HgCdSeTe (P3m1) by Stillinger-Weber (force field) → shear modulus (Hill average) 19.75 GPa, Young's modulus (Hill average) 51.94 GPa, elastic constant C11 74.54 GPa, elastic constant C12 34.35 GPa, elastic constant C13 31.31 GPa, elastic constant C33 78.43 GPa
Mg3HgO4 (Cmmm) by DFT-PBEsol → shear modulus (Hill average) 57.15 GPa, Young's modulus (Hill average) 151.9 GPa, Poisson's ratio (Hill average) 0.329, longitudinal speed of sound in a polycrystal 5.875 km/s, transverse speed of sound in a polycrystal 2.966 km/s
ZnLiRbSe2 (I-4m2) by SevenNet-0 (machine-learned potential) → shear modulus (Hill average) 10.24 GPa, Young's modulus (Hill average) 26.44 GPa, elastic constant C11 48.68 GPa, elastic constant C12 10.98 GPa, elastic constant C13 11.54 GPa, elastic constant C33 29.21 GPa
ZnNiY2 (P4/mmm) by MACE-MPA-0 (machine-learned potential) → shear modulus (Hill average) 28.12 GPa, Young's modulus (Hill average) 73.94 GPa, elastic constant C11 108.1 GPa, elastic constant C12 47.22 GPa, elastic constant C13 50.87 GPa, elastic constant C33 87.12 GPa